Formula  Case  Method  Remark  Core-level C 1s binding energy (from the vacuum level of the adsorbate-free surface, calibrated to one measured line) [eV]
α-cristobalite SiO2(101) with 4.9 single silanols per nm²  C atom (in C4H13HfN2O; bonded to 3 H and N; C-N 1.45 Å) of the adsorbed product of the step O-Hf(C5H5)(NMe2)2* + H2O → O-Hf(NMe2)2(OH)* + CpH (earlier: HfCp(NMe2)3 binds at O-H and loses NMe2 as HNMe2), coverage 0.61 per nm²  HSE06 ΔSCF on r2SCAN+rVV10 geometries  its lab check passed, but had no case like this; the product may have lower forms  291.54
amorphous Si3N4 with 4.3 NH2 and 4.3 NH per nm²  C atom (bonded to 3 H and C; one of 2 alike) of intact adsorbed AlMe2(OiPr), coverage 0.86 per nm²  HSE06 ΔSCF on r2SCAN+rVV10 geometries  its lab check passed, but had no case like this; one small patch, and a learned potential made the glass; the surface is metastable, as it has a lower form  288.45